[r²SCAN with HSE06 band edges] delafossite LaCuO2, Co_Cu center: emission width at 300 K (electron capture at charge +1) = 0.47 eV